At the WC level, SnPb2Ge3 (I-4m2) shows an electronic DOS in a window of about ±0.2 eV centered on the Fermi energy of 0.161 states/eV per atom. According to r²SCAN, FeVO3 (R3c, No. 161) (-1.5% equibiaxial strain in (0001)) has an electronic DOS in a window of about ±0.2 eV centered on the Fermi energy of 0.852 states/eV per atom, a spin polarization near the Fermi level of 16.95 %, a largest on-site spin moment of 3.857 μ_B and an average in-plane stress (tensile positive) of -5.485 GPa. According to revPBE, rock-salt CdO has an electronic DOS in a window of about ±0.2 eV centered on the Fermi energy of 0.038 states/eV per atom. At the PBE level, CdNiTe2 (R-3m, No. 166) (constrained to the MnNiTe2 lattice) shows an electronic DOS in a window of about ±0.2 eV centered on the Fermi energy of 0.486 states/eV per atom and an average Fermi velocity of 6.977 10⁵ m/s. According to RPBE, CoPtB2 (Amm2, No. 38) has an electronic DOS in a window of about ±0.2 eV centered on the Fermi energy of 0.446 states/eV per atom and an average Fermi velocity of 3.814 10⁵ m/s. At the LAK level, La2MnHfO6 (P4/mmm, No. 123) shows an electronic DOS in a window of about ±0.2 eV centered on the Fermi energy of 0.282 states/eV per atom, a spin polarization near the Fermi level of 9.01 % and a largest on-site spin moment of 4.058 μ_B. At the optB88-vdW level, BiVO2Se2 (Cmmm) shows an electronic DOS in a window of about ±0.2 eV centered on the Fermi energy of 0.554 states/eV per atom, a spin polarization near the Fermi level of 30.15 % and a largest on-site spin moment of 0.849 μ_B. At the MS2 level, AgCuSn2 (P4mm, No. 99) shows an electronic DOS in a window of about ±0.2 eV centered on the Fermi energy of 0.432 states/eV per atom. According to vdW-DF2, Ag3Sb (P-6m2, No. 187) has an electronic DOS in a window of about ±0.2 eV centered on the Fermi energy of 0.388 states/eV per atom. According to LDA, In2GaSb3 (P3m1, No. 156) (remark: doubtful) has an electronic DOS in a window of about ±0.2 eV centered on the Fermi energy of 0.029 states/eV per atom. According to PBEsol, In2B2P3Sb (Cmm2, No. 35) has an electronic DOS in a window of about ±0.2 eV centered on the Fermi energy of 0.332 states/eV per atom. At the TPSS level, TiIrO4 (Cmmm, No. 65) (-1% [001] uniaxial strain) shows an electronic DOS in a window of about ±0.2 eV centered on the Fermi energy of 0.364 states/eV per atom. At the PBE level, Pt3Se4S2 (R3, No. 146) (+1% equibiaxial strain in (0001)) (remark: doubtful) shows an electronic DOS in a window of about ±0.2 eV centered on the Fermi energy of 0.177 states/eV per atom. According to vdW-DF-cx, InVP2Br2 (P-6m2, No. 187) (constrained to the InVP2I2 lattice) has an electronic DOS in a window of about ±0.2 eV centered on the Fermi energy of 0.752 states/eV per atom. According to MS2, Ni4GeSi (P-6m2) has an electronic DOS in a window of about ±0.2 eV centered on the Fermi energy of 0.579 states/eV per atom. At the LDA level, AgCo2Al6 (P4/mmm, No. 123) (at 4 GPa) shows an electronic DOS in a window of about ±0.2 eV centered on the Fermi energy of 0.569 states/eV per atom. At the PBEsol level, NbMo2CrN4 (P-6m2, No. 187) shows an electronic DOS in a window of about ±0.2 eV centered on the Fermi energy of 0.464 states/eV per atom. According to PBE, MoAs (P6_3/mmc, No. 194) has an electronic DOS in a window of about ±0.2 eV centered on the Fermi energy of 0.505 states/eV per atom and an average Fermi velocity of 5.191 10⁵ m/s. At the PBE+D3(BJ) level, NbReSe4 (P-6m2, No. 187) shows an electronic DOS in a window of about ±0.2 eV centered on the Fermi energy of 0.784 states/eV per atom. At the PBE level, SbNbBi2Br2 (P-6m2) shows an electronic DOS in a window of about ±0.2 eV centered on the Fermi energy of 0.500 states/eV per atom. According to PBE, Ta2Nb2CN3 (Cm, No. 8) (+3% axial strain along [100] at fixed cross-section) has an electronic DOS in a window of about ±0.2 eV centered on the Fermi energy of 0.352 states/eV per atom, a strain energy of 12.91 meV per atom and a uniaxial stress (tension positive) of 12.28 GPa. According to PBEsol, Ru2RhNi (P3m1, No. 156) has an electronic DOS in a window of about ±0.2 eV centered on the Fermi energy of 1.274 states/eV per atom and an average Fermi velocity of 3.210 10⁵ m/s. At the PBE level, TaNbSe5 (Pm, No. 6) shows an electronic DOS in a window of about ±0.2 eV centered on the Fermi energy of 0.614 states/eV per atom. At the revTPSS level, TiPt3Si3Ge (Pm, No. 6) (+2% [010] uniaxial strain) shows an electronic DOS in a window of about ±0.2 eV centered on the Fermi energy of 0.538 states/eV per atom. At the revPBE level, ZrSiGe2 (P-4m2, No. 115) shows an electronic DOS in a window of about ±0.2 eV centered on the Fermi energy of 0.510 states/eV per atom and an average Fermi velocity of 2.936 10⁵ m/s. At the PBEsol level, Mg3Na2P2S (P4/mmm, No. 123) (-2.4% biaxial strain in (001), no Poisson relaxation) shows an electronic DOS in a window of about ±0.2 eV centered on the Fermi energy of 0.186 states/eV per atom, a strain energy of 10.24 meV per atom and an average in-plane stress (tensile positive) of -3.664 GPa. At the vdW-DF level, FeMn2Ni3 (P4mm, No. 99) shows an electronic DOS in a window of about ±0.2 eV centered on the Fermi energy of 1.349 states/eV per atom, a spin polarization near the Fermi level of 23.22 % and a largest on-site spin moment of 2.120 μ_B. According to PBE, TiRu2Al (P4/mmm, No. 123) has an electronic DOS in a window of about ±0.2 eV centered on the Fermi energy of 0.642 states/eV per atom and an average Fermi velocity of 3.767 10⁵ m/s. According to r²SCAN, NiPdSi2 (P2_1, No. 4) (+3% equibiaxial strain in (100)) has an electronic DOS in a window of about ±0.2 eV centered on the Fermi energy of 0.225 states/eV per atom, a strain energy of 7.658 meV per atom and an average in-plane stress (tensile positive) of 1.891 GPa. According to PBE, a sheet of Ti2Te3S (+3% biaxial strain in its plane) (remark: doubtful) has an electronic DOS in a window of about ±0.2 eV centered on the Fermi energy of 0.488 states/eV per atom. At the vdW-DF2 level, ε-TiH2 (I4/mmm) (+1.6% biaxial strain in the (001) plane, other dimensions held) shows an electronic DOS in a window of about ±0.2 eV centered on the Fermi energy of 0.536 states/eV per atom, an average Fermi velocity of 1.995 10⁵ m/s, a strain energy of 2.973 meV per atom and an average in-plane stress (tensile positive) of 4.090 GPa. According to PBEsol, Zr2InB (P6_3/mmc, No. 194) has an electronic DOS in a window of about ±0.2 eV centered on the Fermi energy of 0.716 states/eV per atom.